Calculations on O interstitial close to the Si(001)/HfO2 interface (HfO2 on the lower Si(001) face, interface 2, 0.6 Å into the Si, bonded to 2 Si for q = +2, to 2 Si for q = 0) with r2SCAN (remark: one site in one model; shallow levels aren't counted) yield a stable charge with the Fermi level at the VBM of Si of 2 e and a stable charge with the Fermi level at the CBM of Si of 0.00 e.
Calculations on interstitial H near the interfaces of the Si(001)/SiO2/Hf0.5Zr0.5O2 stack (0.6 Å into a-SiO2 from interface 2 (first SiO2-Hf0.5Zr0.5O2 interface), bonded to 1 O for q = +1, to 1 Hf for q = -1) with HSE06 (remark: one site in one model; shallow levels aren't counted; its depth differs with its charge) yield a stable charge with the Fermi level at the VBM of Si of 1 e and a stable charge with the Fermi level at the CBM of Si of -1 e.
With r2SCAN, we obtain for interstitial H near the interface of ZrO2/SiO2 on Si(001) (1.4 Å into the amorphous SiO2 from interface 2, the first interface of SiO2 with ZrO2, bonded to 1 O at charge +1, bonded to 3 Zr at charge -1) (remark: one site in one model; shallow levels aren't counted; its depth differs with its charge) a stable charge with the Fermi level at the VBM of Si of 1 e and a stable charge with the Fermi level at the CBM of Si of -1 e.
Calculations on a Si vacancy containing 3 H atoms close to the interface between Si3N4 and the underlying Si(001) (1.2 Å from interface 1 on the Si side) with TASK (remark: one site in one model; shallow levels aren't counted) yield a stable charge with the Fermi level at the VBM of Si of 0.00 e and a stable charge with the Fermi level at the CBM of Si of -1 e.
With TASK, we obtain for an O vacancy near an interface of the HfO2/SiO2/Si(001) stack (2.8 Å into amorphous HfO2 from interface 3 (the second SiO2/HfO2 interface), site bonded to 4 Hf) (remark: one site in one model; shallow levels aren't counted; the defect moves or rebonds away from this site; a lower structure may be missing) a stable charge with the Fermi level at the VBM of Si of 2 e and a stable charge with the Fermi level at the CBM of Si of 0.00 e.
With HISS, we obtain for a Si vacancy near the interface of Si2N2O on Si(001) (2.3 Å into the Si from interface 1, at a site bonded to 4 Si) (remark: one site in one model; shallow levels aren't counted; a nearby site is lower; a lower state of another sort isn't counted; includes a wider rearrangement of the stack) a stable charge with the Fermi level at the VBM of Si of 2 e and a stable charge with the Fermi level at the CBM of Si of 0.00 e.
With HISS, we obtain for H interstitial close to the Si(110)/SiO2 interface (within amorphous SiO2, 1.3 Å off interface 1, attached to 2 Si in charge state q = +1, to 1 Si in charge state q = -1) (remark: one site in one model; shallow levels aren't counted; its rebonding leaves an atom further out short of a bond; its depth differs with its charge) a stable charge with the Fermi level at the VBM of Si of 1 e and a stable charge with the Fermi level at the CBM of Si of -1 e.
With TASK, we obtain for an O vacancy near the Si4O5N2-on-Si(001) interface after H addition to the defect (4.7 angstroms inside the Si4O5N2 (amorphous) from interface 1) (remark: one site in one model; shallow levels aren't counted) a stable charge with the Fermi level at the VBM of Si of 1 e and a stable charge with the Fermi level at the CBM of Si of 0.00 e.